Computed values

DFT (r2SCAN) predicts that HfNiSi3 (space group Cmmm) has a hafnium electric field gradient (Vzz) of -3.50 ×10²¹ V/m², a Hf-site field-gradient asymmetry parameter of 0.20, an unsigned quadrupole coupling constant (QCC) of Hf of 286 MHz, a Hf NQR frequency ν_NQR (highest line) of 60.9 MHz, a nickel electric field gradient (Vzz) of 1.28 ×10²¹ V/m² and a Ni-site field-gradient asymmetry parameter of 0.19.
DFT (r2SCAN) gives the Pd-Pt-Cu compound PdPt₂Cu (space group No. 123) a g(EF) of 1.39 per eV per atom.
DFT (r2SCAN) predicts that the W-Pd compound WPd₇ (space group No. 139) has a mean atomic volume of 14.9 Å3/atom.
r²SCAN+rVV10 gives Tl₂InSe₃ (thallium indium selenide) (space group No. 15) an ε2 at 3 eV excluding the intraband (Drude) term of 9.4 and an ε2 at 5 eV excluding the intraband (Drude) term of 8.4.
DFT (r2SCAN) predicts that the Sr-Au-In-Ga compound Sr₃Au₄In₂Ga₂ (space group No. 164) has a λ at the reflectance dip of 490 nm and a reflectance at the dip of 49 %.
DFT (r2SCAN) predicts that the Y-Rh-Pd compound Y₄Rh₂Pd (space group No. 166) has a real relative permittivity (n² − k²) at 633 nm of -4.3 and an imaginary part of the relative permittivity at 633 nm of 16.
DFT (r2SCAN) predicts that Sr₂AlSi₃ (strontium aluminum silicide) (space group No. 44) has an aluminum electric field gradient (Vzz) of -0.67 ×10²¹ V/m², an Al-site field-gradient asymmetry parameter of 0.01, an unsigned quadrupole coupling constant (QCC) of Al of 2.37 MHz and an Al NQR frequency ν_NQR (highest line) of 0.712 MHz.
r²SCAN+rVV10 gives CsPaP2 (space group R-3m) a mean atomic volume of 30.6 Å3/atom.